{"compound": "InGaZnO4", "space_group": "P2/m", "system": "N on O's site, with its cations ordered, on the O site with 3 In + 1 Zn neighbours at a mean 2.12 Å, net spin 0 μB at charge +5 and 1 μB at charge +4", "method": "HSE", "remark": "it has rearranged away from the named sites; an unsure charge correction; such energies were too low in their lab check", "vertical emission energy if radiative (electron capture at charge +5) [eV]": 1.21, "vertical photoionization energy (hole release from charge +5) [eV]": 1.81}
{"compound": "the gas-phase dissociative electron attachment e⁻ + MoOCl3 → MoCl3 + O⁻", "method": "PBE0-D3(BJ)//ωB97X-D3(BJ)", "remark": "not checked against measurements", "thermochemical threshold energy at 0 K [eV]": 4.46}
{"compound": "reaction of SiH(CH3)3 with HI to form SiI(CH3)3 and H2 in the gas phase", "method": "ωB97M-V//ωB97X-D3(BJ)", "reaction enthalpy at 298 K [kJ/mol]": -86.0, "Gibbs energy of reaction at 100 °C and 1 bar [kJ/mol]": -76.1, "Gibbs energy of reaction at 200 °C and 1 bar [kJ/mol]": -73.8, "Gibbs energy of reaction at 300 °C and 1 bar [kJ/mol]": -71.7, "Gibbs energy of reaction at 400 °C and 1 bar [kJ/mol]": -69.9}
{"compound": "a-MoO3 with 4.1 OH/nm² (Mo native oxide model)", "system": "RuO4 adsorbed, 1.46 nm² surface unit cell", "method": "HSE06-D3(BJ)//r²SCAN+rVV10", "remark": "not checked against measurements; one patch of a glass that a learned potential made", "molecular adsorption energy (negative if bound) [eV]": -0.42}
{"compound": "gallium zinc oxide (amorphous, 1 Ga per 1 Zn)", "system": "O atom (of a hydroxyl; neighbours Ga at 1.87 Å (which has 4 O), Ga at 2.06 Å (5 O); H at 0.972 Å; 0.97 Å from the defect) at interstitial H (charge +1; as a hydroxyl; nearest metals Ga at 2.4 Å, Ga at 2.4 Å, Ga at 2.9 Å, Ga at 3.1 Å and Ga at 3.7 Å)", "method": "LAK ΔSCF on r²SCAN geometries", "remark": "a learned potential made the glass; without the cell's charged background, about 0.2 eV higher per unit of positive charge", "core-level O 1s binding-energy shift (relative to its element's mean in the defect-free film) [eV]": 1.87}
{"compound": "step in which adsorbed IrF6 and adsorbed Si react to give adsorbed IrF5 and adsorbed SiF on Ir(111)", "method": "optB88-vdW//rev-vdW-DF2", "remark": "the same calculation in rev-vdW-DF2 missed its lab check", "activation barrier from the separately adsorbed reactants [eV]": 0.38}
{"compound": "Cd-doped polar orthorhombic Hf0.5Zr0.5O2 (Pca2₁) with Cd on 9.38% of cation sites and charge-compensating vacancies on 4.69% of O sites", "system": "unstressed, disorder represented by a single Zr15Hf14Cd3O61 quasirandom cell", "method": "GGA-PBEsol", "remark": "not checked against measurements; the polar phase is strongly distorted; a more distorted form of the stress-free polar phase is lower", "mean optical permittivity": 5.23}
{"compound": "LaRh3Si2", "space_group": "Imma, #74", "system": "r2SCAN cell and atomic positions, with b > a > c", "method": "r²SCAN + SOC + Boltzmann transport with a constant mean free path", "remark": "not checked against measurements", "transverse orbital magnetoresistance Δρ/ρ (averaged over three axes, with field times mean free path at 100 T nm) [%]": 1.6, "transverse orbital magnetoresistance Δρ/ρ (averaged over three axes, with field times mean free path at 1000 T nm) [%]": 70, "longitudinal orbital magnetoresistance Δρ/ρ (averaged over three axes, with field times mean free path at 100 T nm) [%]": 0.51, "longitudinal orbital magnetoresistance Δρ/ρ (averaged over three axes, with field times mean free path at 1000 T nm) [%]": 11}